DFT results

Task: estimate the vdW-DF3-opt2 result for Sr<sub>2</sub>NiPt<sub>3</sub>Si<sub>4</sub> (P-4m2, no. 115).
Answer: electronic DOS in a window of about ±0.4 eV centered on the Fermi energy 0.522 states/eV per atom

Q: What does rMGGAC give for a Ge atom occupying an Al lattice site in purple plague (AuAl<sub>2</sub>) (1 out of 16)?
A: The electronic DOS in a window of about ±0.4 eV centered on the Fermi energy is 0.266 states/eV per atom.

Task: estimate the HSE06 result for a Hg atom occupying a Ga lattice site in Ir<sub>7</sub>Ga (Fm-3m, no. 225) (1 out of 4) (remark: doubtful).
Answer: electronic DOS in a window of about ±0.4 eV centered on the Fermi energy 0.519 states/eV per atom

Task: estimate the WC result for a Cd atom occupying a Nb lattice site (12-fold site) in Nb<sub>3</sub>B<sub>2</sub> (P4/mbm, no. 127) (1 out of 18).
Answer: electronic DOS in a window of about ±0.4 eV centered on the Fermi energy 0.349 states/eV per atom

Task: estimate the HSE12 result for Y<sub>6</sub>ZnTe<sub>2</sub> (P-62m, no. 189).
Answer: electronic DOS in a window of about ±0.4 eV centered on the Fermi energy 0.825 states/eV per atom

Q: What does PBEsol give for ordered Sn<sub>0.25</sub>Ge<sub>0.75</sub> (C2, no. 5) (remark: doubtful: it relaxed to a cell whose proportions differ from the given one's by over 8%)?
A: The electronic DOS in a window of about ±0.4 eV centered on the Fermi energy is 0.066 states/eV per atom.

Task: estimate the PBEsol result for a neutral W vacancy in WInO4 (Cmmm) (24-atom cell).
Answer: electronic DOS in a window of about ±0.4 eV centered on the Fermi energy 0.569 states/eV per atom

Q: What does r²SCAN give for W2IrRhNi8 (P-4m2)?
A: The electronic DOS in a window of about ±0.4 eV centered on the Fermi energy is 0.996 states/eV per atom and the E<sub>mix</sub> (ref. WRhNi<sub>4</sub> and WIrNi<sub>4</sub>, both F-43m) is 0.495 meV per atom.

Q: What does HISS give for a neutral Ir-on-Sn antisite (site 2 of 3) in Sr2Ir3AgSn4 (P-4m2) (30-atom cell)?
A: The electronic DOS in a window of about ±0.4 eV centered on the Fermi energy is 0.481 states/eV per atom.

Q: What does LDA give for YSi<sub>2</sub> (P6/mmm, no. 191)?
A: The electronic DOS in a window of about ±0.4 eV centered on the Fermi energy is 0.534 states/eV per atom.

Q: What does HSE12s give for Ta2MoGe2Si4 (C2)?
A: The electronic DOS in a window of about ±0.4 eV centered on the Fermi energy is 0.244 states/eV per atom.

Q: What does r²SCAN give for a neutral Ni antisite on the Ti site in TiNi<sub>2</sub>Ga (P4/mmm, no. 123) (32-atom simulation cell)?
A: The electronic DOS in a window of about ±0.4 eV centered on the Fermi energy is 0.683 states/eV per atom.